Simulation summary

1. InGaSe2 in P4/mmm: DFT (PBEsol) (remark: doubtful) energy of mixing ΔE_mix (reference states: InSe and GaSe, both in space group Fm3̄m) 17.89 meV atom⁻¹